Computed values

[TASK] an O vacancy with added N near the interface of amorphous Al2O3 on amorphous InGaZnO4, 1.6 Å into the amorphous InGaZnO4 from interface 2 (remark: one site in one model; includes a wider rearrangement of the stack; an unsure charge correction; the same calculation in HSE06 missed its lab check): transition level above valence band of amorphous InGaZnO4 (+5/+4) = 1.24 eV, transition level above valence band of amorphous InGaZnO4 (+4/-1) = 1.11 eV
[DFT (r2SCAN)] O-site C near the a-HfO2/a-InGaZnO4 interface, distance from interface 1 into the amorphous InGaZnO4: 3.1 Å (remark: one site in one model; one charge is only metastable; the glass itself may hold the carrier; includes a wider rearrangement of the stack; an unsure charge correction; its depth differs with its charge; the same calculation in HSE06 missed its lab check): transition level above valence band of amorphous InGaZnO4 (+6/+4) = 2.43 eV, transition level above valence band of amorphous InGaZnO4 (+6/+2) = 2.17 eV